Simulation summary

formula  functional  r(C···Si) of the scissile bond in the transition structure [angstrom]  modulus of the imaginary harmonic frequency of the transition structure on a rigid slab [cm^-1]  Bader charge on the adsorbate in the transition state (net) [e]  zero-point energy contribution to the forward activation barrier [eV]
elementary step SiClCH₃* → CH₃* + SiCl* over the Si termination of hexagonal MoSi₂(101̄1)  rev-vdW-DF2  2.19  226  -0.30  -0.04